Q: What does r²SCAN with HSE06 band edges give for a Ni interstitial defect in trigonal LiNbO3 (remark: a lower state may be missing; such peaks were too low in GaN)?
A: The peak emission energy E_em for electron capture at charge +4 (if radiative) is 2.07 eV.

Task: estimate the r²SCAN with HSE06 band edges result for Mo substituting for Zr in Pb2ZrTiO6 [R3m, No. 160] (remark: a charge may not be stable; such peaks were too low in GaN).
Answer: vertical emission energy for radiative hole capture by the +1 state 1.41 eV